DFT results

diamond cubic Si (Fd-3m), Au on Si's site next to interstitial Fe, charge +1, spin 1, about Cs symmetry, nucleus: Si with 4 Si at 2.35 to 2.36 Å, 4.94 Å from the atom with the most spin; DFT-HSE06 (remark: may be spin-contaminated; the isotropic part lacks core polarization); ²⁹Si isotropic hyperfine coupling constant: 10.5 MHz; ²⁹Si anisotropic HFCC A<sub>aniso</sub> (A∥ = A<sub>iso</sub> + 2A_aniso): 1.93 MHz
3C-SiC, W on the Si site, 3C polytype, charge +1, spin 1/2, about D2d symmetry, nucleus: Si with 4 C at 1.88 to 1.89 Å, 6.18 Å from the atom with the most spin, mean of 8 alike; r2SCAN on HSE06 geometries (remark: the isotropic part lacks core polarization); ²⁹Si isotropic hyperfine coupling constant: -2.41 MHz; ²⁹Si anisotropic HFCC A<sub>aniso</sub> (A∥ = A<sub>iso</sub> + 2A_aniso): -0.18 MHz